Simulation summary

[HSE06 on r²SCAN geometries] amorphous InGaZnO4 with a low mass density of 5.53 g cm⁻³, H on metal at an O vacancy holding one H (charge +1) (remark: such values missed their lab check, which had only other elements; a learned potential made the glass; some sites aren't minima in HSE06; some sites include a lasting rearrangement of the glass): size of the quadrupole coupling C_Q of ²H (mean over the 6 sites where it's bonded to 1 In and 1 Ga) = 0.061 MHz